DFT results

Calculations on the LiAuH2(11-20) surface (space group R-3m) (t_film = 11.0 Å) with DFT-r2SCAN yield a computed lowest direct bandgap of 1.580 eV.